Calculated properties

compound & space group & theory & mean Y-site bond distance (CN = 6) [Å] \\
\hline
YNbO4 (yttrium orthoniobate) & P21/c, No. 14 & DFT-PBE & 2.268 \\
ScGa2Y3N6 & C2/m, No. 12 & DFT-r2SCAN & 2.371 \\